DFT-r2SCAN gives an extra La atom in amorphous Y2Si2O7 (charge +3, Fermi level at mid-gap, mean over cells' lowest sites) (remark: not checked against measurements; a learned potential made the glass) an E_sol (ref. bulk La) of -4.22 eV and a solution energy relative to a free lanthanum atom of -8.15 eV.

PBEsol on HSE06 geometries predicts that Ca on Y's site next to F on O's site in cubic Y2O3 (Ia-3) (charge -1, spin 1/2, on the Y site with 6 O at a mean 2.28 Å, about C1 symmetry, nucleus: Y with 5 O at 2.23 to 2.35 Å and 1 F at 2.34 Å, with the most spin) has an integrated spin magnetization in the atom's Voronoi volume of 0.137 electrons.

HSE06 on r²SCAN geometries gives an O atom (bonded to 4 In at 2.07 to 2.38 Å) in In2O3 in the amorphous phase (defect-free, quenched sample 6) (remark: such values missed their lab check; a learned potential made the glass) an electric quadrupole coupling constant C_Q of the O-17 nucleus of 3.02 MHz.

r²SCAN on HSE06 geometries gives the complex formed by a Mg dopant on an Al site and a Ca dopant on an Al site (MgAl–CaAl) in wurtzite aluminum nitride (No. 186) (charge 0, spin 1, about Cs symmetry, nucleus: Mg with 4 N at 2.00 to 2.06 Å, part of the defect, 3.3 Å from the atom with the most spin) (remark: the ground state is unsure) a ²⁵Mg quadrupolar coupling constant CQ of 8.16 MHz and an integrated spin magnetization in the atom's Voronoi volume of -0.002 electrons.

RPBE//rev-vdW-DF2 gives the elementary step SiH4(ads) + Cl(ads) → SiH3(ads) + HCl(ads) on Si-terminated Mo3Si(110) at a precoverage of 8.9 Cl nm⁻² (1.35 nm² cell) (remark: the layer rearranges into a higher form than its reference, and a lower one may exist) an activation barrier from reactants adsorbed at infinite separation of 3.03 eV and an activation energy of the reverse reaction from the separately adsorbed products of 2.43 eV.

transition-state theory on RPBE//r²SCAN+rVV10 gives the reaction SiH2Cl* + H* → SiH2* + HCl(g) (elimination from an adsorbed fragment; the group's Cl leaves with the other site's H) at two bonded surface atoms (Si-SiH2Cl and C-H) on 4H-SiC(11-20) (rest of the surface covered with H) (1.07 nm² cell) (remark: not checked against measurements; the reference surface relaxed to a lower form) a decadic logarithm of the unimolecular rate constant in s⁻¹ for barrier crossing at 1100 °C of 0.6, a decadic logarithm of the unimolecular rate constant in s⁻¹ for barrier crossing at 1350 °C of 2.6 and a decadic logarithm of the unimolecular rate constant in s⁻¹ for barrier crossing at 1600 °C of 4.0.

DFT-r2SCAN predicts that an O atom (neighbours In at 2.10 Å (which has 5 O), In at 2.11 Å (5 O), In at 2.14 Å (5 O); 1.68 Å from the defect) at an O vacancy (charge +2; the missing O was bonded to 3 In and 1 Zn; nearest metals In at 2.2 Å, In at 2.3 Å, Zn at 2.7 Å, In at 2.7 Å and In at 3.4 Å) in a-In-Zn-O (cation ratio In:Zn = 5:1) (remark: not checked against measurements; a learned potential made the glass; without the cell's charged background, about 0.2 eV higher per unit of positive charge; with the core hole its sign may differ) has an O 1s XPS binding energy shift (initial-state approximation) referenced to the mean of all O sites in the defect-free film of 0.20 eV and a change in the atom's initial-state O 1s binding energy on introducing the defect of 0.54 eV.

DFT-r2SCAN gives an O vacancy with added H near the interface of amorphous ZrO2 on amorphous Al2O3 (1.8 Å into the amorphous ZrO2 from interface 1) (remark: one site in one model; shallow levels aren't counted; the passivant doesn't stay bonded at the defect; its depth differs with its charge) a stable charge state at the VBM of amorphous ZrO2 of 3 e and a most stable charge state when EF lies at the CBM of a-ZrO2 of 1 e.